Simulation summary

* SiO2 glass of ordinary density modelled by the bond-switching method, one triplet O2 molecule, at one cell's lowest site, centred 3.25 Å from the nearest atom of the undisturbed glass, closest contact O to O 3.19 Å: r2SCAN+rVV10 (remark: not checked against measurements; the glass is a bond-switching model; the search can miss sites where the gas takes an electron or reacts) E(host + dissolved gas) − E(host) − E(free gas) -0.30 eV, ΔZPE of dissolution 0.01 eV
* CH2CHC* → CHCHC* + H* on Ru(10-15): r2SCAN+rVV10//rev-vdW-DF2 (remark: the same calculation in rev-vdW-DF2 missed its lab check) forward activation barrier from the adsorbed reactant 0.35 eV
* free thallium atom, lowest spin-unrestricted state found: scalar-relativistic r2SCAN (remark: lacks spin-orbit coupling, which matters here) net number of unpaired spins 1
* ionizing collision of an electron with a free HfH2Cl molecule producing HfHCl + H⁺ + 2e: r2SCAN-D4//ωB97X-D3(BJ) (remark: not checked against measurements) 0 K thermochemical limit for the reaction 16.81 eV
* isolated neutral Ir–Ir diatomic system, lowest electronic state found, relative to the separate atoms: scalar-relativistic CCSD(T) (remark: not checked against measurements; lacks spin-orbit coupling, which matters here) interaction energy ΔE_int at 1.8 Å 1.183 eV
* AlN, hydrogen–vacancy defect pair (H_i–v_N), in its lowest form at each charge: HSE06 (remark: not checked against measurements) defect relaxation volume for q = 0 1.6 Å³, slope of the defect formation energy versus biaxial strain in the (001) plane (tensile positive) for charge state 0 -18 meV/%, dE_f/dε for uniaxial stress ∥ [100] (ε > 0 in tension, q = 0, min. over orientations) -14 meV/%, strain derivative of the defect formation energy for uniaxial stress along [100] (tensile strain positive), charge state 0, maximum over defect orientations -2 meV/%
* Pt8Al21 (space group I41/a): rev-vdW-DF2 minimum Al-Al distance 2.663 Å, shortest aluminum-platinum distance 2.544 Å
* pristine Mo(110), reaction Mo(NMe2)4 → Mo(NMe2)3* + NMe2* (Mo(NMe2)4 = tetrakis(dimethylamido)molybdenum) at a full inhibitor layer of acetic acid (bound by AcOH → C2H3O* + O* + ½ H2; 3.9 per nm²), less one molecule per cell,, 1.54 nm² cell: optB88-vdW//r2SCAN+rVV10 (remark: not checked against measurements) transition-state energy relative to the separated reactants -1.35 eV, E_TS(inhibited) − E_TS(uninhibited), each at its best site 2.49 eV, energy change of reaction from isolated reactants to adsorbed products -1.95 eV
* barium-doped Hf0.5Zr0.5O2, antipolar orthorhombic phase (Pbca), 3.12% of cation sites doped, 1.56% of oxygen sites vacant as compensation, stress-free, one quasi-random Zr16Hf15BaO63 cell: r2SCAN+rVV10 ECN of Ba 7.2, average bond distance of Ba to its bonded neighbors 2.617 Å, ECN of Hf 6.7, average bond distance of Hf to its bonded neighbors 2.129 Å, ECN of Zr 6.7, average bond distance of Zr to its bonded neighbors 2.146 Å
* Al5W (space group P6322), randomly placed W atoms on Al sites, 6.2 per 100 lattice sites, or 8% of the Al sites: PBEsol density ρ 6.90 g/cm^3, volume dilatation referred to a perfect lattice of as many sites (uncertain by no less than 0.5 percentage points) 0.1 %
* CHNH* → CNH* + H* on Ir(111): harmonic transition-state theory on optB88-vdW//rev-vdW-DF2 (remark: the same calculation in rev-vdW-DF2 missed its lab check on barriers) log10(k_f/s⁻¹) at 200 °C 3.1, log10(k_f/s⁻¹) at 300 °C 4.8, log10(k_f/s⁻¹) at 400 °C 6.1, log₁₀(k_−1/s⁻¹), reverse step, per site with θ = 1 for each reacting adsorbate, T = 300 °C 2.6
* amorphous In-Zn oxide (In:Zn = 1:3), O atom (bonded to 1 In and 3 Zn; 2.49 Å from the defect) at an O vacancy (charge +2; the missing O was bonded to 2 In and 2 Zn; nearest metals In at 1.6 Å, Zn at 2.8 Å, In at 2.8 Å, Zn at 3.2 Å and Zn at 3.2 Å): LAK on r2SCAN geometries (remark: such values missed their lab check; a learned potential made the glass; includes a lasting rearrangement of the glass; the sign means little, as η is near 1) nuclear quadrupole coupling constant C_Q of ¹⁷O 2.14 MHz
* pristine W(110), reaction SiMe3(NHSiMe3) → hmds* + H* (by N-H scission; SiMe3(NHSiMe3) = hexamethyldisilazane), 1.13 nm² cell, gas at 10 Pa: transition-state theory on rev-vdW-DF2//r2SCAN+rVV10 (remark: this method missed its lab check on sticking probabilities; with estimated vibrations) log10 of the rate constant from the adsorbed state in s⁻¹ at 250 °C 7.1
* post-reaction complex of the gas-phase protolysis ZrF4 + HI → ZrF3I + HF, singlet: ωB97M-V//ωB97X-D3(BJ) (remark: not checked against measurements) enthalpy relative to the separated reactants at 298 K 3.9 kJ mol⁻¹
* splitting of chemisorbed CH2CC into adsorbed CHCC and a hydrogen adatom on Al-terminated RuAl(100): harmonic transition-state theory on rev-vdW-DF2 (remark: this method missed its lab check on barriers) log10(k_f/s⁻¹) at 200 °C 0.9, log10(k_f/s⁻¹) at 300 °C 3.2, log10(k_f/s⁻¹) at 400 °C 4.8, log₁₀(k_−1/s⁻¹), reverse step, per site with θ = 1 for each reacting adsorbate, T = 300 °C 5.2
* gas-phase dissociative electron attachment e⁻ + MoCl3(OEt) → MoCl3⁻ + OEt: PBE0-D3(BJ)//ωB97X-D3(BJ) (remark: not checked against measurements; a structure keeps a stray imaginary mode) 0 K thermochemical limit for the reaction 0.79 eV
* Al(C2H5)Cl adsorbed on Al/Sc-terminated Al3Sc(111): RPBE//rev-vdW-DF2 (remark: the same calculation in rev-vdW-DF2 missed its lab check) formation energy referenced to solid Al and gas-phase CH4, HCl and H2 -0.16 eV
* La,Ti-codoped t-HfO2 (P42/nmc) with 12.5% La and 6.25% Ti on the cation sublattice and 3.12% of O sites vacant for charge compensation, stress-free, one quasi-random Hf26La4Ti2O62 cell: r2SCAN (remark: the same calculation in r2SCAN+rVV10 missed its lab check; the polar phase is strongly distorted; the tetragonal cell is distorted, and is tetragonal only on average) total energy relative to the ferroelectric orthorhombic phase (Pca21) -16.3 meV per formula unit
* pyrite-type RhSe2 (space group Pa-3), r2SCAN structure: r2SCAN Sharvin conductance per unit area through the (001) plane 0.601 ×10¹⁵ S/m², Sharvin conductance per unit area through the (110) plane 0.621 ×10¹⁵ S/m², Sharvin conductance per unit area through the (111) plane 0.624 ×10¹⁵ S/m²
* CoSi2 (space group Fm-3m), germanium interstitial defect (Ge_i): r2SCAN (remark: not checked against measurements) formation energy above that of the most favorable Ge site, at the Co-rich extreme where the formation energy of a native defect falls to zero 3.50 eV, formation energy above that of the most favorable Ge site, at the Si-rich extreme where the formation energy of a native defect falls to zero 3.24 eV, defect formation energy relative to the lowest-energy Ge site, with chemical potentials halfway between their extremes 3.26 eV
* slab model of the orthorhombic Pca21 Hf0.5Zr0.5O2 (011) surface (free-standing, 8 cation layers), polar axis c, Hf and Zr in alternate planes, with 1 × (F⁻ added on the positive face and H⁺ added on the negative face) per 37 Å² cell: one-shot HSE06 on r2SCAN+rVV10 orbitals and geometries (remark: not checked against measurements; sensitive to the arrangement of H; the k-mesh can miss a band edge) electron affinity from the bulk CBM at the positive polar surface 3.58 eV, electron affinity (EA) based on the bulk conduction band edge, on the face with negative polarisation charge 1.10 eV
* Rh(CH3C(O)CHC(CH2)O)(CO)2 adsorbate on the Rh(211) slab: r2SCAN+rVV10//rev-vdW-DF2 (remark: the same calculation in rev-vdW-DF2 missed its lab check; the slab's lower magnetic state isn't used) formation energy referenced to solid Rh and gas-phase CH4, H2O and H2 6.48 eV
* Ru_6 on clean IrO2(110), unreacted with the surface: RPBE (remark: the same calculation in r2SCAN+rVV10 missed its lab check; may include a change of the surface itself; the thin slab distorts) energy of the heaped or upright form less the flat-lying form -1.82 eV
* the gas-phase ligand exchange Rh(CH2CHCH2)3 + SiH2Cl2 → Rh(CH2CHCH2)2Cl + SiH2ClCH2CHCH2: PW6B95-D3(BJ)//ωB97X-D3(BJ) (remark: not checked against measurements) enthalpy change of the reaction at 298 K 41.6 kJ mol⁻¹
* gaseous TeCl⁻, anion of: tellurium monochloride: ωB97M-V//ωB97X-D3(BJ) ground state multiplicity M 1
* phosphorus-doped SiGe (F-43m) with a dopant concentration of 3.7×10²⁰ atoms/cm³ (1.56% of the germanium replaced), ordered alloy, periodic array of neutral dopants, at the undoped r2SCAN lattice, no spin-orbit coupling: HSE06 on r2SCAN geometries (remark: not checked against measurements) rigid-band E_F − E_CBM of the pure host at equal electron concentration 0.155 eV, DOS(E_F) of the pristine host under equivalent rigid-band electron doping 3.6e+21 per eV per cm³
* monoclinic HfO2 (space group P21/c), La on Hf's site, charge +1, spin 1, about C1 symmetry, nucleus: La with 7 O at 2.31 to 2.42 Å, part of the defect, 2.34 Å from the atom with the most spin: HSE06 (remark: a lower, rearranged state exists) Voronoi atomic spin population ρ 0.038 electrons, spin-up minus spin-down s occupation in the atom's PAW sphere 0.005 electrons, PAW-sphere p spin population of the atom 0.026 electrons, d-orbital spin population in the atom's PAW sphere 0.003 electrons, f-projected spin magnetization within the atom's PAW sphere 0.005 electrons
* the gas-phase dissociative electron attachment e⁻ + HfF3 → HfF2 + F⁻: ωB97M-V//ωB97X-D3(BJ) (remark: not checked against measurements; the spin-orbit correction may lower a closed shell slightly too much) 0 K thermochemical limit for the reaction 3.24 eV
* N migration (inward) at Al3Ta(110) (Al termination), 1.4 N atoms/nm², from its most stable site up to 2.15 Å deep to that 2.15 to 4.3 Å deep: BEEF-vdW + harmonic transition-state theory on rescaled rev-vdW-DF2 geometries and vibrations (remark: not checked against measurements) log₁₀(k/s⁻¹) at 200 °C 0.2, log₁₀(k/s⁻¹) at 300 °C 2.4, log₁₀(k/s⁻¹) at 400 °C 3.9
* ZrSi (space group Cmcm), 0.2 at.% excess Si: r2SCAN + dilute-defect thermodynamics (remark: this method missed its lab check on diffusion in compounds) E_a^eff (V_Si, a axis, 300 °C), formation + migration 7.82 eV, apparent a-axis diffusion activation energy at 300 °C, Zr antisite–vacancy complex mechanism, formation plus migration 14.72 eV, Q_eff for a-axis diffusion via divacancies at 300 °C, E_f + E_m 5.95 eV, effective diffusion activation energy E_a at 300 °C, Si self-interstitial mechanism, a direction, sum of formation and migration energies 4.57 eV
* the reaction TiH(NH)* → TiH* + NH* on N/Ti-terminated TiN(100): RPBE//rev-vdW-DF2 forward activation barrier from the adsorbed reactant 2.32 eV
* reaction Cu(acac)* + O* → Cu* + CH3C(O)2CHC(CH3)O* on Cu(111), acac: acetylacetonate: harmonic transition-state theory on rev-vdW-DF2 (remark: this method missed its lab check on barriers; the saddle is only one stage's, and another may be higher; DFT didn't follow the whole path) log10 of the forward reaction rate per site in s⁻¹ at unit coverages and 200 °C -1.1, log10 of the forward reaction rate per site in s⁻¹ at unit coverages and 300 °C 1.0, log10 of the forward reaction rate per site in s⁻¹ at unit coverages and 400 °C 2.5, log₁₀(k_−1/s⁻¹), reverse step, per site with θ = 1 for each reacting adsorbate, T = 300 °C 10.1